Crystal & Symmetry & Functional & Result & lab value \\
\hline
(110) Mg$_{2}$Rh$_{5}$SiB$_{2}$ surface & P4/mbm & r2SCAN meta-GGA & E$_{surf}$ 2.03 J/m2 & - \\
UNiGa & P-62m & r2SCAN meta-GGA & ρ$_{calc}$ 11.70 g/cc; decomposition energy (negative if stable) -34 meV atom⁻¹; atomization energy per atom 4.72 eV atom⁻¹; density of states at the Fermi level 0.51 per eV per atom & density = 11.6 g/cm³ (300 K) \\